DFT results

NaZnHCl2 (space group Pmmm) (at 10 GPa) was studied in GGA-PBE, where its volume equals 14.8 Å³ per atom.